Al3ClGe3Li4O12 sodalite; r²SCAN; electron effective mass m* 0.52 m0
La6MgSn2S14 [P3]; r²SCAN; electron effective mass m* 2.20 m0
Sr2AgSbO6 [P21/c]; r²SCAN; electron effective mass m* 3.10 m0
KO6PaU [Imma]; r²SCAN; electron effective mass m* 28.00 m0
antiferroelectric MgO6Pb2W; r²SCAN; electron effective mass m* 2.20 m0
Ho3S8Tl3U [R-3m]; r²SCAN+rVV10; electron effective mass m* 10.00 m0
CsMnS3Sc [Cmcm]; r²SCAN+rVV10; electron effective mass m* 1.50 m0
AlNb4Se4Te4 [F-43m]; r²SCAN+rVV10; electron effective mass m* 2.50 m0
BrCl3MgTl2 [Immm]; r²SCAN+rVV10; electron effective mass m* 0.61 m0
Tm(NO3)3 [P21/c]; r²SCAN+rVV10; electron effective mass m* 4.20 m0
CuOTl [I-4m2]; r²SCAN; electron effective mass m* 0.51 m0
FeMnNa2O4 [P2/m]; r²SCAN+U; electron effective mass m* 1.30 m0
Cl7OsTl3 [Cm]; r²SCAN+rVV10; electron effective mass m* 4.20 m0
Bi2Br9Cs2Rb [P321]; r²SCAN+rVV10; electron effective mass m* 0.47 m0
Mn2O6Pb [P-31m]; r²SCAN+U; electron effective mass m* 0.84 m0
Li3RaSb2 [C2/m]; r²SCAN+rVV10; electron effective mass m* 0.50 m0
LaNpRb2Se4 [P2/m]; r²SCAN+rVV10; electron effective mass m* 0.59 m0
C14H17NO3 [P-1]; r²SCAN+rVV10; electron effective mass m* 5.70 m0
Cl6FeK3Na [C2/m]; r²SCAN+U+rVV10; electron effective mass m* 27.00 m0
C7H12Cl6N6O6 [C2]; r²SCAN+rVV10; electron effective mass m* 2.70 m0
C3H8NaO6P [P21/c]; r²SCAN+rVV10; electron effective mass m* 5.90 m0
Na6VH8 [Fm-3m]; r²SCAN; electron effective mass m* 0.96 m0
Sr6ZrO8 [Fm-3m]; r²SCAN; electron effective mass m* 0.63 m0
F6GaPbRb [P312]; r²SCAN; electron effective mass m* 1.20 m0
GeO6SiSn [P312]; r²SCAN; electron effective mass m* 0.29 m0
Ba8CuO24W3Y4 [I4/mmm]; r²SCAN; electron effective mass m* 0.77 m0
Ca2LiScSe4 [P2/m]; r²SCAN; electron effective mass m* 0.55 m0
Cl2Mo [Cmce]; r²SCAN+U+rVV10; electron effective mass m* 30.00 m0
AgLaS3Sr [Cmcm]; r²SCAN+rVV10; electron effective mass m* 0.98 m0
Br4InK2Na [P2/m]; r²SCAN+rVV10; electron effective mass m* 0.63 m0
RbSmP4O12 [C2/c]; r²SCAN; electron effective mass m* 0.52 m0
CaCl3Tl [Cmcm]; r²SCAN+rVV10; electron effective mass m* 0.98 m0